{"formula": "Ga1 In1 O3", "sg": "P6₃/mmc", "xc": "PBE", "electron effective mass m* [m_0]": 0.18}
{"formula": "Au1 Fe1 Te2", "sg": "Cm", "xc": "SevenNet-0 (machine-learned potential)", "remark": "doubtful", "Hill-averaged shear modulus GH [GPa]": 9.08, "aggregate Young's modulus Y (VRH) [GPa]": 25.38, "Voigt-Reuss-Hill Poisson ratio ν_VRH": 0.398, "longitudinal wave velocity of the polycrystalline aggregate [km/s]": 2.703, "vt (polycrystal) [km/s]": 1.111, "elastic Debye temperature θD [K]": 122.3}